DFT results

crystal & symmetry & method & volume-normalised absorption cross-section of a small spherical particle in water over 400–700 nm [μm²/μm³] & volume-normalised absorption cross-section of a small spherical particle in water over 700–1350 nm [μm²/μm³] \\
\hline
HfTi4Sn & P6/mmm & DFT-r2SCAN & 13 & 3.6 \\
Sc$_{12}$Ni$_6$Te & No. 204 & DFT-r2SCAN & 16 & 5.7 \\
Ti$_2$NbAu & No. 123 & DFT-r2SCAN & 15 & 3.4 \\
CaY$_2$Pd$_3$ & No. 123 & DFT-r2SCAN & 35 & 6.4 \\